Relaxed structures from a DFT study of the reaction O-Al(OMe)2* + H2O → O-Al(OH)(OMe)* + MeOH (co-reactant's ligand exchange; following O-H* + Al(OMe)3 → O-Al(OMe)2* + MeOH; the grafted Al is bonded to one O and two OH of the surface) on hydroxylated α-Al2O3(0001), with 15.3 bridging OH per nm²

They can include metastable forms, forms that only their symmetry keeps from distorting, and reference structures, such as a clean host or a free molecule. Many lattices were held, and may come from another functional. Learned potentials proposed many of the starting structures, and made any amorphous part.

A slab (50 Al, 2 C, 26 H and 86 O atoms), relaxed in r2SCAN+rVV10 with the first 35 atoms held:
164
Lattice="12.5758 0 0 -6.2879 10.891 0 0 0 25" pbc="T T F"
Al 0.001 0 6
Al 8.085 1.556 6
Al 3.594 3.112 6
Al -0.897 4.668 6
Al 7.187 6.224 6
Al 2.696 7.78 6
Al -1.796 9.335 6
O 11.002 0.59 6.137
O 1.299 1.069 6.137
O 3.871 1.453 6.137
O 6.511 2.146 6.137
O 9.383 2.625 6.137
O -0.621 3.009 6.137
O 2.019 3.702 6.137
O 4.892 4.181 6.137
O 7.464 4.565 6.137
O -2.472 5.258 6.137
O 0.401 5.737 6.137
O 2.972 6.121 6.137
O 5.612 6.814 6.137
O -4.091 7.293 6.137
O -1.519 7.677 6.137
O 1.121 8.369 6.137
O 3.994 8.848 6.137
O 6.565 9.233 6.137
O -3.37 9.925 6.137
O -0.498 10.404 6.137
O 2.074 10.788 6.137
Al 5.39 1.038 7.002
Al 0.899 2.594 7.002
Al 8.984 4.149 7.002
Al 4.492 5.705 7.002
Al 0.001 7.261 7.002
Al -4.49 8.817 7.002
Al 3.594 10.373 7.002
Al 2.696 0.52 7.278
Al 10.781 2.076 7.28
Al 6.288 3.63 7.278
Al 1.796 5.186 7.279
Al -2.692 6.742 7.28
Al 5.39 8.3 7.278
Al 0.898 9.854 7.277
O 4.277 0.063 8.277
O 6.789 0.556 8.272
O 9.6 0.933 8.277
O -0.216 1.624 8.279
O 2.295 2.115 8.273
O 5.107 2.487 8.272
O 7.866 3.182 8.286
O 10.379 3.672 8.278
O 0.614 4.044 8.277
O 3.378 4.736 8.275
O 5.891 5.232 8.276
O 8.695 5.598 8.284
O -1.114 6.288 8.281
O 1.397 6.781 8.272
O 4.211 7.157 8.279
O 6.968 7.847 8.283
O -3.094 8.337 8.277
O -0.282 8.709 8.274
O 2.483 9.402 8.278
O 4.992 9.895 8.279
O -4.773 10.267 8.276
Al 0.004 0.005 9.15
Al 8.088 1.549 9.148
Al 3.592 3.109 9.15
Al 7.183 6.227 9.147
Al 2.692 7.777 9.139
Al -0.895 4.666 9.155
Al -1.79 9.329 9.151
Al 5.38 1.027 9.6
Al 0.899 2.6 9.612
Al 8.978 4.153 9.61
Al 4.479 5.708 9.603
Al 0.001 7.255 9.611
Al -4.486 8.825 9.604
Al 3.594 10.374 9.61
O 3.869 1.679 10.45
O 6.698 2.017 10.444
O 4.714 4.083 10.437
O 1.309 8.265 10.448
O 8.366 0.123 10.461
O 11.186 0.479 10.468
O 1.111 0.966 10.463
O 9.192 2.523 10.464
O -0.624 3.235 10.462
O 2.206 3.592 10.458
O 7.438 4.797 10.486
O -2.292 5.149 10.466
O 0.219 5.63 10.472
O 2.965 6.352 10.454
O 5.786 6.7 10.488
O 8.298 7.187 10.458
O -1.519 7.901 10.458
O 3.816 8.738 10.469
O 6.568 9.464 10.454
O -3.182 9.815 10.464
O -0.68 10.295 10.459
Al 6.269 3.583 11.323
Al 2.701 0.523 11.388
Al 10.78 2.079 11.389
Al 1.816 5.176 11.431
Al -2.684 6.746 11.386
Al 5.408 8.314 11.367
Al 0.908 9.854 11.387
Al 12.554 0.028 11.72
Al 8.062 1.586 11.722
Al 3.565 3.143 11.721
Al -0.915 4.692 11.723
Al 7.182 6.271 11.714
Al 2.663 7.783 11.686
Al -1.81 9.362 11.72
O 5.127 2.706 12.538
O 6.942 0.447 12.593
O 9.598 1.114 12.568
O -0.43 1.542 12.627
O 2.45 1.99 12.601
O 7.639 3.146 12.585
O -2.055 3.563 12.597
H 8.413 3.739 12.593
O 0.609 4.211 12.582
O 3.186 4.662 12.583
O 8.699 5.773 12.566
O -1.324 6.214 12.623
O 1.552 6.681 12.608
H -0.564 6.824 12.644
O 4.234 7.283 12.607
O 6.775 7.792 12.605
O -2.94 8.227 12.598
H 7.521 8.418 12.633
O -0.267 8.884 12.557
O 2.293 9.303 12.609
O 5.137 9.765 12.6
H 3.033 9.934 12.634
O -4.771 10.434 12.564
O -2.214 10.882 12.619
H 4.819 0.618 12.654
H 0.321 2.162 12.66
O 6.023 5.226 12.753
H 2.841 1.738 13.443
H 5.214 3.084 13.445
H -1.681 3.293 13.441
H 6.519 4.723 13.424
H -2.561 7.949 13.436
H 5.538 9.482 13.428
H 7.285 0.195 13.454
H 9.776 1.348 13.48
H 0.793 4.485 13.482
H 8.868 6.017 13.477
H 1.9 6.552 13.505
H 4.159 7.752 13.46
H -0.083 9.1 13.471
H -4.601 10.703 13.468
Al 4.329 5.486 13.602
O 4.947 4.188 14.716
O 3.557 6.554 14.81
H 4.283 2.361 15.413
H 3.049 3.64 15.397
C 4.121 3.441 15.567
C 3.54 6.472 16.211
H 4.33 3.651 16.624
H 2.714 5.842 16.572
H 4.473 6.053 16.61
H 3.405 7.472 16.641

A slab (50 Al, 2 C, 28 H and 87 O atoms), relaxed in r2SCAN+rVV10 with the first 35 atoms held:
167
Lattice="12.5758 0 0 -6.2879 10.891 0 0 0 25" pbc="T T F"
Al 0.001 0 6
Al 8.085 1.556 6
Al 3.594 3.112 6
Al -0.897 4.668 6
Al 7.187 6.224 6
Al 2.696 7.78 6
Al -1.796 9.335 6
O 11.002 0.59 6.137
O 1.299 1.069 6.137
O 3.871 1.453 6.137
O 6.511 2.146 6.137
O 9.383 2.625 6.137
O -0.621 3.009 6.137
O 2.019 3.702 6.137
O 4.892 4.181 6.137
O 7.464 4.565 6.137
O -2.472 5.258 6.137
O 0.401 5.737 6.137
O 2.972 6.121 6.137
O 5.612 6.814 6.137
O -4.091 7.293 6.137
O -1.519 7.677 6.137
O 1.121 8.369 6.137
O 3.994 8.848 6.137
O 6.565 9.233 6.137
O -3.37 9.925 6.137
O -0.498 10.404 6.137
O 2.074 10.788 6.137
Al 5.39 1.038 7.002
Al 0.899 2.594 7.002
Al 8.984 4.149 7.002
Al 4.492 5.705 7.002
Al 0.001 7.261 7.002
Al -4.49 8.817 7.002
Al 3.594 10.373 7.002
Al 2.697 0.521 7.279
Al 10.781 2.077 7.28
Al 6.287 3.629 7.278
Al 1.797 5.185 7.279
Al -2.691 6.742 7.279
Al 5.389 8.3 7.277
Al 0.897 9.854 7.278
O 4.275 0.062 8.277
O 6.788 0.556 8.273
O 9.599 0.932 8.279
O -0.217 1.623 8.279
O 2.295 2.114 8.275
O 5.106 2.485 8.27
O 7.868 3.181 8.283
O 10.38 3.672 8.279
O 0.614 4.042 8.275
O 3.378 4.737 8.274
O 5.891 5.235 8.275
O 8.699 5.599 8.281
O -1.115 6.288 8.279
O 1.397 6.781 8.271
O 4.213 7.16 8.279
O 6.968 7.846 8.285
O -3.096 8.337 8.279
O -0.285 8.709 8.272
O 2.485 9.403 8.278
O 4.993 9.894 8.282
O -4.775 10.265 8.279
Al 0.003 0.007 9.148
Al 8.084 1.551 9.149
Al 7.187 6.222 9.136
Al 2.692 7.776 9.138
Al 3.593 3.11 9.155
Al -0.892 4.666 9.157
Al -1.79 9.331 9.151
Al 5.378 1.033 9.603
Al 0.903 2.602 9.614
Al 8.984 4.148 9.608
Al 4.476 5.704 9.606
Al -0.001 7.252 9.61
Al -4.484 8.822 9.604
Al 3.589 10.376 9.609
O 4.718 4.074 10.424
O 2.97 6.363 10.448
O 1.302 8.274 10.437
O 8.362 0.123 10.462
O 11.187 0.474 10.47
O 1.111 0.962 10.462
O 3.869 1.679 10.453
O 6.695 2.024 10.45
O 9.194 2.521 10.465
O -0.621 3.229 10.466
O 2.208 3.594 10.46
O 7.444 4.792 10.469
O -2.289 5.144 10.465
O 0.216 5.623 10.463
O 5.783 6.705 10.496
O 8.294 7.185 10.465
O -1.522 7.901 10.456
O 3.81 8.744 10.478
O 6.57 9.453 10.466
O -3.187 9.813 10.468
O -0.687 10.297 10.458
Al 6.257 3.595 11.345
Al 5.394 8.314 11.349
Al 2.705 0.529 11.388
Al 10.78 2.078 11.391
Al 1.825 5.181 11.441
Al -2.675 6.739 11.381
Al 0.895 9.858 11.384
Al -0.016 0.03 11.716
Al 8.058 1.586 11.721
Al 3.568 3.161 11.731
Al -0.9 4.686 11.727
Al 7.187 6.233 11.689
Al 2.624 7.777 11.686
Al -1.818 9.361 11.722
O 6.936 0.449 12.591
O 9.596 1.107 12.569
O -0.429 1.536 12.63
O 2.45 1.994 12.6
O 5.117 2.695 12.561
O 7.646 3.138 12.592
O -2.046 3.558 12.603
H 8.418 3.732 12.594
O 0.622 4.208 12.593
O 3.23 4.693 12.561
O 8.704 5.76 12.558
O -1.322 6.21 12.621
O 1.517 6.673 12.574
H -0.542 6.797 12.647
O 6.787 7.758 12.635
O -2.945 8.218 12.604
O -0.275 8.887 12.553
O 2.281 9.307 12.613
O 5.149 9.755 12.606
H 3.008 9.953 12.619
O -4.774 10.428 12.573
O -2.22 10.88 12.62
H 4.811 0.618 12.659
H 0.319 2.162 12.67
O 6.006 5.175 12.668
O 4.188 7.324 12.664
H 7.54 8.384 12.655
H 2.848 1.742 13.439
H -1.656 3.286 13.44
H 6.468 4.7 13.38
H -2.541 7.932 13.429
H 4.133 7.947 13.403
H 7.271 0.196 13.454
H 9.766 1.36 13.477
H 5.189 3.089 13.46
H 0.831 4.503 13.484
H 8.921 5.956 13.469
H 1.885 6.485 13.485
H -0.079 9.077 13.47
H 5.554 9.538 13.451
H -4.601 10.732 13.466
Al 4.259 5.579 13.7
H 6.224 7.193 14.076
O 2.875 6.147 14.727
O 4.961 4.265 14.768
O 5.584 6.832 14.757
H 3.217 3.223 15.226
H 6.028 6.177 15.311
H 3.103 8.092 15.456
C 4.153 3.579 15.69
C 2.857 7.064 15.78
H 4.692 2.709 16.088
H 1.857 7.101 16.233
H 3.858 4.214 16.537
H 3.571 6.802 16.575

A slab (50 Al, 2 C, 28 H and 87 O atoms), relaxed in r2SCAN+rVV10 with the first 35 atoms held:
167
Lattice="12.5758 0 0 -6.2879 10.891 0 0 0 25" pbc="T T F"
Al 0.001 0 6
Al 8.085 1.556 6
Al 3.594 3.112 6
Al -0.897 4.668 6
Al 7.187 6.224 6
Al 2.696 7.78 6
Al -1.796 9.335 6
O 11.002 0.59 6.137
O 1.299 1.069 6.137
O 3.871 1.453 6.137
O 6.511 2.146 6.137
O 9.383 2.625 6.137
O -0.621 3.009 6.137
O 2.019 3.702 6.137
O 4.892 4.181 6.137
O 7.464 4.565 6.137
O -2.472 5.258 6.137
O 0.401 5.737 6.137
O 2.972 6.121 6.137
O 5.612 6.814 6.137
O -4.091 7.293 6.137
O -1.519 7.677 6.137
O 1.121 8.369 6.137
O 3.994 8.848 6.137
O 6.565 9.233 6.137
O -3.37 9.925 6.137
O -0.498 10.404 6.137
O 2.074 10.788 6.137
Al 5.39 1.038 7.002
Al 0.899 2.594 7.002
Al 8.984 4.149 7.002
Al 4.492 5.705 7.002
Al 0.001 7.261 7.002
Al -4.49 8.817 7.002
Al 3.594 10.373 7.002
Al 2.696 0.52 7.279
Al 10.781 2.076 7.281
Al 6.288 3.63 7.278
Al 1.796 5.186 7.28
Al -2.692 6.742 7.279
Al 5.389 8.3 7.277
Al 0.897 9.853 7.278
O 4.275 0.063 8.276
O 6.788 0.556 8.273
O 9.6 0.933 8.278
O -0.217 1.624 8.279
O 2.295 2.116 8.275
O 5.107 2.485 8.27
O 7.868 3.181 8.283
O 10.381 3.672 8.279
O 0.615 4.042 8.276
O 3.377 4.736 8.277
O 5.89 5.232 8.275
O 8.698 5.598 8.28
O -1.115 6.288 8.279
O 1.397 6.781 8.272
O 4.211 7.159 8.278
O 6.967 7.846 8.283
O -3.097 8.336 8.277
O -0.285 8.71 8.272
O 2.485 9.403 8.278
O 4.992 9.894 8.281
O -4.774 10.267 8.276
Al 0.004 0.007 9.147
Al 8.085 1.551 9.149
Al 7.187 6.222 9.139
Al 2.692 7.777 9.14
Al 3.595 3.108 9.155
Al -0.893 4.667 9.158
Al -1.792 9.33 9.15
Al 5.38 1.034 9.602
Al 0.902 2.604 9.614
Al 8.983 4.149 9.609
Al 4.475 5.702 9.605
Al -0.003 7.252 9.612
Al -4.486 8.82 9.603
Al 3.591 10.375 9.61
O 3.867 1.679 10.449
O 6.699 2.024 10.449
O 4.717 4.069 10.43
O 1.302 8.277 10.434
O 8.361 0.124 10.46
O 11.187 0.476 10.47
O 1.111 0.966 10.461
O 9.194 2.521 10.466
O -0.62 3.231 10.467
O 2.208 3.595 10.469
O 7.445 4.792 10.469
O -2.292 5.143 10.467
O 0.216 5.621 10.461
O 2.973 6.363 10.454
O 5.776 6.701 10.488
O 8.291 7.183 10.461
O -1.526 7.899 10.456
O 3.811 8.744 10.482
O 6.569 9.459 10.456
O -3.187 9.813 10.463
O -0.689 10.298 10.458
Al 6.267 3.6 11.345
Al 5.404 8.315 11.349
Al 2.702 0.528 11.378
Al 10.781 2.079 11.391
Al 1.827 5.185 11.442
Al -2.687 6.735 11.386
Al 0.891 9.86 11.38
Al -0.018 0.03 11.717
Al 8.061 1.583 11.72
Al 3.57 3.164 11.732
Al -0.9 4.689 11.728
Al 7.166 6.241 11.697
Al 2.62 7.787 11.691
Al -1.823 9.354 11.72
O 5.124 2.649 12.534
O -0.277 8.888 12.549
O 6.937 0.449 12.595
H 4.821 0.604 12.637
O 9.6 1.103 12.566
O -0.428 1.538 12.63
O 2.461 1.992 12.61
O 7.646 3.127 12.602
O -2.046 3.559 12.601
H 8.415 3.726 12.613
O 0.624 4.214 12.6
O 3.249 4.692 12.577
O 5.986 5.128 12.649
O 8.684 5.761 12.568
O -1.327 6.21 12.62
O 1.511 6.674 12.562
H -0.552 6.803 12.641
O 6.759 7.757 12.615
O -2.951 8.216 12.602
H 7.519 8.369 12.641
O 2.273 9.316 12.612
O 5.155 9.755 12.614
H 3.005 9.958 12.622
O -4.771 10.432 12.562
O -2.221 10.878 12.618
H 0.317 2.165 12.672
O 4.172 7.34 12.677
H 7.294 0.172 13.443
H 2.89 1.682 13.413
H 5.263 2.922 13.448
H -1.666 3.292 13.443
H 6.512 4.778 13.384
H -2.556 7.933 13.432
H 4.21 7.968 13.414
H 5.602 9.497 13.427
H 9.777 1.344 13.476
H 0.821 4.535 13.486
H 8.867 6.002 13.477
H 1.855 6.46 13.482
H -0.08 9.07 13.468
H -4.602 10.709 13.463
Al 4.221 5.679 13.69
H 6.143 6.869 14.496
O 2.754 6.072 14.716
O 4.735 4.056 14.949
O 5.414 6.386 14.897
H 2.887 3.203 15.145
H 2.779 8.082 15.285
H 5.255 4.761 15.42
C 2.686 7.064 15.706
C 3.721 3.483 15.789
H 1.714 7.016 16.217
H 4.124 2.607 16.303
H 3.362 4.22 16.509
H 3.481 6.955 16.454

A slab (50 Al, 2 C, 28 H and 87 O atoms), relaxed in r2SCAN+rVV10 with the first 35 atoms held:
167
Lattice="12.5758 0 0 -6.2879 10.891 0 0 0 25" pbc="T T F"
Al 0.001 0 6
Al 8.085 1.556 6
Al 3.594 3.112 6
Al -0.897 4.668 6
Al 7.187 6.224 6
Al 2.696 7.78 6
Al -1.796 9.335 6
O 11.002 0.59 6.137
O 1.299 1.069 6.137
O 3.871 1.453 6.137
O 6.511 2.146 6.137
O 9.383 2.625 6.137
O -0.621 3.009 6.137
O 2.019 3.702 6.137
O 4.892 4.181 6.137
O 7.464 4.565 6.137
O -2.472 5.258 6.137
O 0.401 5.737 6.137
O 2.972 6.121 6.137
O 5.612 6.814 6.137
O -4.091 7.293 6.137
O -1.519 7.677 6.137
O 1.121 8.369 6.137
O 3.994 8.848 6.137
O 6.565 9.233 6.137
O -3.37 9.925 6.137
O -0.498 10.404 6.137
O 2.074 10.788 6.137
Al 5.39 1.038 7.002
Al 0.899 2.594 7.002
Al 8.984 4.149 7.002
Al 4.492 5.705 7.002
Al 0.001 7.261 7.002
Al -4.49 8.817 7.002
Al 3.594 10.373 7.002
Al 2.696 0.521 7.279
Al 10.781 2.077 7.28
Al 6.287 3.629 7.278
Al 1.797 5.185 7.279
Al -2.691 6.742 7.279
Al 5.389 8.3 7.277
Al 0.897 9.854 7.277
O 4.275 0.062 8.277
O 6.788 0.556 8.273
O 9.599 0.932 8.279
O -0.217 1.623 8.279
O 2.295 2.114 8.274
O 5.106 2.485 8.27
O 7.868 3.181 8.283
O 10.38 3.672 8.278
O 0.614 4.042 8.275
O 3.377 4.737 8.274
O 5.891 5.235 8.275
O 8.699 5.599 8.281
O -1.115 6.288 8.279
O 1.397 6.781 8.271
O 4.213 7.159 8.279
O 6.968 7.846 8.285
O -3.096 8.336 8.279
O -0.285 8.71 8.271
O 2.485 9.403 8.278
O 4.993 9.894 8.282
O -4.775 10.265 8.279
Al 0.003 0.007 9.148
Al 8.084 1.551 9.149
Al 7.187 6.222 9.136
Al 2.692 7.776 9.138
Al 3.593 3.11 9.154
Al -0.892 4.666 9.157
Al -1.79 9.331 9.151
Al 5.378 1.033 9.603
Al 0.902 2.602 9.614
Al 8.984 4.148 9.608
Al 4.476 5.705 9.606
Al -0.001 7.252 9.61
Al -4.485 8.822 9.604
Al 3.59 10.376 9.609
O 6.696 2.023 10.45
O 4.718 4.074 10.423
O 2.97 6.363 10.448
O 1.302 8.275 10.436
O 8.362 0.123 10.462
O 11.188 0.474 10.47
O 1.111 0.962 10.462
O 3.869 1.679 10.452
O 9.194 2.521 10.465
O -0.621 3.23 10.466
O 2.207 3.594 10.459
O 7.444 4.792 10.468
O -2.289 5.144 10.464
O 0.216 5.623 10.463
O 5.783 6.705 10.497
O 8.294 7.185 10.466
O -1.522 7.901 10.456
O 3.81 8.743 10.479
O 6.57 9.453 10.467
O -3.187 9.813 10.468
O -0.687 10.297 10.457
Al 6.257 3.594 11.344
Al 2.705 0.529 11.388
Al 10.78 2.078 11.391
Al 1.825 5.181 11.441
Al -2.676 6.74 11.381
Al 5.394 8.314 11.351
Al 0.895 9.858 11.384
Al -0.015 0.029 11.717
Al 8.058 1.586 11.721
Al 3.569 3.162 11.73
Al -0.9 4.687 11.727
Al 7.186 6.232 11.69
Al 2.625 7.777 11.686
Al -1.818 9.362 11.722
O 6.937 0.449 12.59
O 9.596 1.107 12.569
O -0.429 1.536 12.63
O 2.45 1.994 12.599
O 5.118 2.694 12.558
O 7.646 3.138 12.592
O -2.046 3.558 12.603
H 8.418 3.731 12.595
O 0.621 4.209 12.594
O 3.229 4.693 12.56
O 8.704 5.759 12.557
O -1.322 6.211 12.62
O 1.516 6.674 12.573
H -0.543 6.799 12.644
O 6.786 7.756 12.638
O -2.946 8.219 12.603
O -0.275 8.888 12.553
O 2.281 9.306 12.614
O 5.149 9.754 12.607
H 3.008 9.954 12.62
O -4.774 10.43 12.575
O -2.221 10.881 12.621
H 4.81 0.621 12.661
H 0.318 2.162 12.67
O 6.006 5.172 12.669
O 4.188 7.322 12.664
H 7.541 8.38 12.661
H 2.853 1.741 13.436
H -1.656 3.287 13.439
H 6.47 4.696 13.38
H -2.541 7.932 13.427
H 4.128 7.943 13.405
H 7.271 0.194 13.454
H 9.765 1.36 13.477
H 5.19 3.089 13.457
H 0.831 4.507 13.483
H 8.925 5.952 13.468
H 1.876 6.494 13.487
H -0.08 9.079 13.47
H 5.554 9.537 13.452
H -4.604 10.744 13.465
Al 4.256 5.576 13.703
H 6.22 7.189 14.075
O 2.873 6.147 14.727
O 4.947 4.255 14.77
O 5.579 6.826 14.755
H 3.172 3.234 15.152
H 6.029 6.189 15.325
C 4.112 3.537 15.643
H 3.114 8.023 15.613
C 2.871 6.972 15.853
H 4.625 2.631 15.993
H 1.879 6.969 16.325
H 3.827 4.127 16.524
H 3.597 6.644 16.612

A slab (50 Al, 2 C, 28 H and 87 O atoms), relaxed in r2SCAN+rVV10 with the first 35 atoms held:
167
Lattice="12.5758 0 0 -6.2879 10.891 0 0 0 25" pbc="T T F"
Al 0.001 0 6
Al 8.085 1.556 6
Al 3.594 3.112 6
Al -0.897 4.668 6
Al 7.187 6.224 6
Al 2.696 7.78 6
Al -1.796 9.335 6
O 11.002 0.59 6.137
O 1.299 1.069 6.137
O 3.871 1.453 6.137
O 6.511 2.146 6.137
O 9.383 2.625 6.137
O -0.621 3.009 6.137
O 2.019 3.702 6.137
O 4.892 4.181 6.137
O 7.464 4.565 6.137
O -2.472 5.258 6.137
O 0.401 5.737 6.137
O 2.972 6.121 6.137
O 5.612 6.814 6.137
O -4.091 7.293 6.137
O -1.519 7.677 6.137
O 1.121 8.369 6.137
O 3.994 8.848 6.137
O 6.565 9.233 6.137
O -3.37 9.925 6.137
O -0.498 10.404 6.137
O 2.074 10.788 6.137
Al 5.39 1.038 7.002
Al 0.899 2.594 7.002
Al 8.984 4.149 7.002
Al 4.492 5.705 7.002
Al 0.001 7.261 7.002
Al -4.49 8.817 7.002
Al 3.594 10.373 7.002
Al 2.696 0.52 7.279
Al 10.78 2.076 7.28
Al 6.288 3.629 7.278
Al 1.797 5.186 7.279
Al -2.692 6.742 7.278
Al 5.39 8.3 7.277
Al 0.898 9.854 7.279
O 4.276 0.064 8.279
O 6.788 0.557 8.275
O 9.598 0.932 8.276
O -0.215 1.625 8.278
O 2.296 2.114 8.276
O 5.105 2.486 8.274
O 7.867 3.181 8.282
O 10.379 3.672 8.278
O 0.615 4.043 8.277
O 3.376 4.736 8.278
O 5.889 5.231 8.274
O 8.698 5.6 8.277
O -1.113 6.289 8.28
O 1.399 6.779 8.275
O 4.208 7.156 8.277
O 6.969 7.848 8.279
O -3.093 8.339 8.277
O -0.282 8.71 8.274
O 2.485 9.401 8.281
O 4.991 9.893 8.28
O -4.773 10.268 8.277
Al 0.002 0.007 9.149
Al 7.186 6.225 9.136
Al 2.694 7.776 9.142
Al 8.086 1.552 9.15
Al 3.592 3.109 9.153
Al -0.894 4.666 9.155
Al -1.79 9.331 9.151
Al 5.381 1.033 9.605
Al 0.897 2.598 9.613
Al 8.979 4.152 9.607
Al 4.48 5.704 9.603
Al 0.001 7.255 9.611
Al -4.485 8.826 9.602
Al 3.593 10.373 9.611
O 4.707 4.074 10.44
O 1.309 8.267 10.444
O 8.363 0.124 10.461
O 11.187 0.483 10.458
O 1.11 0.964 10.465
O 3.869 1.677 10.462
O 6.691 2.028 10.455
O 9.189 2.523 10.462
O -0.625 3.233 10.463
O 2.202 3.59 10.464
O 7.447 4.799 10.464
O -2.291 5.148 10.464
O 0.217 5.628 10.469
O 2.977 6.35 10.471
O 5.785 6.71 10.47
O 8.3 7.19 10.453
O -1.519 7.901 10.458
O 3.815 8.728 10.477
O 6.57 9.464 10.452
O -3.183 9.813 10.466
O -0.683 10.297 10.461
Al 6.267 3.613 11.346
Al 2.697 0.516 11.393
Al 10.775 2.076 11.386
Al 1.81 5.174 11.432
Al -2.685 6.743 11.384
Al 5.419 8.317 11.357
Al 0.903 9.856 11.384
Al 12.55 0.024 11.722
Al 8.054 1.592 11.723
Al 3.56 3.135 11.726
Al -0.918 4.688 11.722
Al 7.183 6.266 11.69
Al 2.655 7.788 11.693
Al -1.813 9.357 11.72
O 6.94 0.447 12.599
O 9.591 1.114 12.566
O -0.436 1.536 12.629
O 2.444 1.982 12.607
O 5.116 2.698 12.57
O 7.634 3.141 12.593
O 10.518 3.558 12.596
H 8.398 3.745 12.617
O 0.604 4.21 12.587
O 3.183 4.645 12.593
O 5.979 5.191 12.608
O 8.691 5.766 12.559
O -1.326 6.21 12.624
O 1.54 6.679 12.588
H -0.562 6.815 12.642
O 6.759 7.769 12.607
O -2.94 8.22 12.602
O -0.269 8.883 12.557
O 2.288 9.308 12.61
O 5.112 9.769 12.553
H 3.029 9.94 12.621
O -4.777 10.424 12.564
O -2.219 10.875 12.624
H 4.82 0.604 12.656
H 0.315 2.156 12.665
O 4.225 7.294 12.692
H 7.49 8.412 12.656
H 7.309 0.18 13.446
H 2.84 1.715 13.441
H -1.681 3.278 13.434
H 6.387 4.812 13.413
H -2.543 7.933 13.43
H 9.769 1.346 13.478
H 5.261 3.005 13.478
H 0.777 4.504 13.484
H 8.859 6.014 13.469
H 1.922 6.565 13.481
H 4.306 7.912 13.453
H -0.086 9.109 13.47
H 5.264 9.582 13.487
H -4.624 10.681 13.474
Al 4.268 5.574 13.568
O 5.19 4.612 14.779
O 3.132 6.371 14.793
O 4.603 8.516 15.17
H 3.944 7.773 15.273
H 2.387 4.524 15.413
H 1.265 5.901 15.545
H 5.439 8.139 15.463
C 2.319 5.597 15.646
C 5.196 4.577 16.176
H 6.191 4.291 16.539
H 4.476 3.846 16.574
H 4.946 5.553 16.619
H 2.596 5.726 16.699
